First-principles data

Task: estimate the r2SCAN meta-GGA result for a neutral Sn vacancy (8-fold site) in In5Ga2Sn4 in C2/m (33-atom cell, from the pure elements).
Answer: defect formation energy 0.19 eV

Q: What does r²SCAN+SOC give for K3Na3Bi2(11-20) in No. 156 (film 8.4 angstroms in thickness) (remark: doubtful: it includes the strain energy of another functional's geometry)?
A: The surface energy is 0.31 J/m2.

Task: estimate the DFT (PBEsol) result for the (110) surface of K2OsBr6 in C2/m (11.7 Å film).
Answer: net moment 0.22 μB/atom

Task: estimate the EAM (force field) result for TiNi2Al in No. 225.
Answer: volume 13.9 Å³/atom

Q: What does SevenNet-0+D3(BJ) (machine-learned potential) give for HfSnS4 in No. 11?
A: The lowest optical phonon at the zone centre (negative if imaginary) is 46.48 cm⁻¹.

Q: What does optB88-vdW give for the (100) surface of IrIn5 in I4/mcm (10.6 Å film)?
A: The density of states within about 0.2 eV of the Fermi level is 0.469 states/eV per atom.

Task: estimate the BEEF-vdW result for MoIr5Al4 in No. 123.
Answer: density of states within about 0.2 eV of the Fermi level 0.343 states/eV per atom

Task: estimate the DFT (PBEsol) result for the P_{O} defect (site 2 of 3) in NaLi2AsO4 in No. 31 (on 1 of 16 sublattice sites).
Answer: substitution energy 5.51 eV

Q: What does r²SCAN+D3(BJ) give for a neutral N vacancy (next to 1 S and 1 V) in VS2N3Cl2 in P-1 (32-atom cell)?
A: The net spin moment of the cell is 1 μB and the largest spin moment on one atom is 0.964 μB.

Task: estimate the N12 result for the neutral V_{Mg} defect (6-fold site) in Mg2GaAl3O8 in No. 160 (56-atom supercell).
Answer: net spin moment of the cell 2 μB and largest spin moment on one atom 0.411 μB

Task: estimate the optB88-vdW result for FeCu8(100) in No. 139 (film 7.6 angstroms in thickness) (remark: not the ground state; doubtful).
Answer: spin polarisation near the Fermi level -45.85 %

Q: What does DFT (PBEsol) give for the neutral Br_{Cl} defect in a sheet of ZrBrCl (36-atom supercell)?
A: The ionization energy is 4.38 eV.

Task: estimate the r²SCAN0 result for Te substituting for Ge in ilmenite-type ZnGeO3 in R-3 (1 in 8).
Answer: theoretical widest gap near the Fermi level 3.465 eV and theoretical gap between filled and empty levels 3.465 eV

Task: estimate the r²SCAN-L result for the neutral N_{i} defect in Ta4Al2CN in No. 164 (32-atom supercell).
Answer: density of states within about 0.4 eV of the Fermi level 0.289 states/eV per atom

Q: What does HSE06 hybrid DFT give for Au7Cd2Ga2 in C2/m?
A: The energy of formation is -0.14 eV/atom.

Task: estimate the r²SCAN+rVV10 result for the neutral Te_{i} defect in TaMo3Se4Te4 in No. 1 (24-atom supercell) (remark: doubtful: the cells may differ in a second way, such as a distortion that only some of them made, so their differences needn't come from the stated change).
Answer: largest shift of a host atom 1.165 Å

Q: What does HSE06 hybrid DFT give for a 2D sheet of CoSb2F12 in No. 2 (1L)?
A: The theoretical band gap is 4.71 eV.

Task: estimate the HSEsol result for the neutral S_{W} defect in a sheet of WMoS4 (24-atom supercell) (remark: doubtful).
Answer: theoretical widest gap near the Fermi level 0.677 eV

Task: estimate the WC result for MgYNiCu(110) in No. 216 (film 11.4 angstroms in thickness).
Answer: density of states within about 0.2 eV of the Fermi level 0.712 states/eV per atom

Task: estimate the HSE06 hybrid DFT result for the Zr_{Mo} defect in MgMoN2 in No. 194 (on 1 of 8 sublattice sites).
Answer: theoretical widest gap near the Fermi level 0.375 eV and theoretical gap between filled and empty levels 0.000 eV

Q: What does EAM (force field) give for TiFe3Al2 in No. 123 (remark: without LO-TO splitting)?
A: The top optical phonon is 269 cm-1.

Q: What does HSEsol give for the (110) surface of Ti4CN3 in P2/c (7.6 Å film)?
A: The work function is 2.71 eV.

Task: estimate the r²SCAN-L result for a neutral Zr-on-W antisite in ZrTiW2Si8 in C222 (24-atom cell, from the pure elements) (remark: doubtful: it includes the strain energy of another functional's geometry).
Answer: defect formation energy -0.69 eV

Task: estimate the HISS result for LaPtGe3(100) in No. 107 (film 9.0 angstroms in thickness).
Answer: work function 3.90 eV

Task: estimate the AM05 result for CrPd4Au4(110) in No. 139 (film 11.9 angstroms in thickness) (remark: not the ground state).
Answer: net moment 0.40 μB/atom

Task: estimate the DFT-LDA result for the O_{N} defect (site 2 of 2) in Ta2WCN2 in No. 1 (on 1 of 12 sublattice sites) (remark: doubtful: it includes the strain energy of another functional's geometry).
Answer: substitution energy -0.43 eV

Q: What does DFT-LDA give for the Sn_{Mg} defect (site 2 of 3) in Mg7In in No. 187 (with 4.76% tin)?
A: The density of states within about 0.4 eV of the Fermi level is 0.413 states/eV per atom.

Task: estimate the MS2 result for the Zn_{Al} defect (next to 3 As and 1 P) in Al2BPAs2 in No. 156 (on 1 of 8 sublattice sites).
Answer: theoretical widest gap near the Fermi level 0.759 eV and theoretical gap between filled and empty levels 0.000 eV

Q: What does r2SCAN meta-GGA give for LiVSi2O6(001) in No. 15 (film 9.9 angstroms in thickness)?
A: The ionization energy is 5.44 eV.

Q: What does DFT-LDA give for CaAu3Sn3(010) in No. 11 (film 9.4 angstroms in thickness) (remark: doubtful: it includes the strain energy of another functional's geometry)?
A: The surface energy is 0.86 J/m2.

Q: What does HSE12s give for AuSb(110) in No. 225 (film 10.0 angstroms in thickness) (remark: doubtful: it includes the strain energy of another functional's geometry)?
A: The surface energy is 0.63 J/m2.

Task: estimate the r2SCAN meta-GGA result for the neutral H_{i} defect in CsRbIn2O2 in No. 8 (36-atom supercell).
Answer: net spin moment of the cell 1 μB and largest spin moment on one atom 0.104 μB